r²SCAN run on gallium(II) sulfide, 2D sheet finished: in-plane ⟨Y2D⟩ = 88.42 N/m
PBEsol run on Si4N4Cl3Br, sheet finished: in-plane ⟨Y2D⟩ = 231.3 N/m